DFT results

1. GeHCl3 (Pnma), start: r²SCAN: G0W0 from r²SCAN least direct gap by G0W0 from r2SCAN 8.25 eV, excess of the least direct gap over the band gap by G0W0 from r2SCAN 0.06 eV
2. Cd2GeSe4 (I-4): G0W0 from r²SCAN least direct gap by G0W0 from r2SCAN 2.17 eV, excess of the least direct gap over the band gap by G0W0 from r2SCAN 0.00 eV